DFT results

Formula  System  Method  Remark  Result
aminated monoclinic HfO2(001), with 3.8 bridging NH2 and 3.8 bridging OH per nm²  etch step *Hf + *NH2 + HF(g) + NH3(g) → *Hf-F + NH3(g) + NH3(g) (HF turning NH2 into NH3, with NH3 as the proton's relay), 1.06 nm² cell  r2SCAN+rVV10  the surface is metastable, as it has a lower form  Bader charge of the reacting F atom at the transition state -0.79 e
Ru(0001) with 1.0×10¹⁴ cm⁻² F adsorbed on the terrace  etch step *RuO2F + *F → RuO2F2(g) (the Ru is an adatom, and takes F from the terrace), 1.01 nm² cell  r2SCAN+rVV10  -  Bader charge of the reacting F atom at the transition state -0.67 e
fluorinated β-Ga2O3(010), with 11.6 F per nm²  ligand transfer F* + HCl → Cl* + HF, which hands Cl to a top Ga atom (originally bonded to 3 F and 2 O), 1.37 nm² cell  r2SCAN+rVV10  the saddle covers only a later part of the step; the saddle may be that of another motion; the surface is metastable, as it has a lower form  Bader charge of the reacting F atom at the transition state -0.72 e; Bader charge of the reacting H atom at the transition state 0.75 e; Bader charge of the reacting Cl atom at the transition state -0.57 e
α-AlF3(01-12), six-coordinated site  ligand transfer F* + Al(CH3)3 → CH3* + AlF(CH3)2, which hands CH3 to a top Al atom (originally bonded to 6 F), 1.92 nm² cell  r2SCAN+rVV10  the saddle may be that of another motion  Bader charge of the reacting F atom at the transition state -0.93 e; Bader charge of the reacting C atom at the transition state -0.70 e
fluorine-terminated TiN(111) with fluorine on every site that the next nitrogen layer would occupy  reaction Ru(tmm)(CO)3 → Ru(tmm)(CO)2* + CO (Ru(tmm)(CO)3 = tricarbonyl(trimethylenemethane)ruthenium), 0.93 nm² cell  r2SCAN+rVV10  -  Bader charge of the reacting F atom at the transition state -0.81 e; Bader charge of the reacting Ru atom at the transition state 0.82 e; Bader charge of the reacting C atom at the transition state 1.19 e
amorphous HfF4  ligand transfer F* + Al(CH3)3 → CH3* + AlF(CH3)2, which hands CH3 to a top Hf atom (originally bonded to 6 F), 1.39 nm² cell  r2SCAN+rVV10  one site of one small amorphous model  Bader charge of the reacting F atom at the transition state -0.84 e; Bader charge of the reacting Hf atom at the transition state 2.82 e; Bader charge of the reacting Al atom at the transition state 2.43 e; Bader charge of the reacting C atom at the transition state -0.67 e
amorphous SiO2 with 4.1×10¹⁴ F atoms/cm²  ligand transfer F* + SiHCl(CH3)2 → Cl* + SiHF(CH3)2, which hands Cl to a top Si atom (originally bonded to 3 O and 1 F), 1.45 nm² cell  r2SCAN+rVV10  one patch of a glass that a learned potential made  Bader charge of the reacting F atom at the transition state -0.89 e; Bader charge of the reacting Cl atom at the transition state -0.74 e
W(110) with 8.0×10¹⁴ cm⁻² F adsorbed on the terrace  etch step *WOF2 + *F → WOF3(g) (the W is an adatom, and takes F from the terrace), 1.13 nm² cell  r2SCAN+rVV10  the saddle may be that of another motion  Bader charge of the reacting F atom at the transition state -0.70 e
Au(111) with 0.9 F per nm² on its terrace  etch step *Au + *F → AuF(g) (the Au is an adatom, and takes F from the terrace), 1.16 nm² cell  r2SCAN+rVV10  -  Bader charge of the reacting F atom at the transition state -0.67 e
YF3 surface with (010) orientation  ligand transfer F* + Hacac → acac* + HF, which hands acac to a top Y atom (originally bonded to 8 F), 1.66 nm² cell  r2SCAN+rVV10  -  Bader charge of the reacting F atom at the transition state -0.80 e; Bader charge of the reacting H atom at the transition state 0.69 e; Bader charge of the reacting O atom at the transition state -1.28 e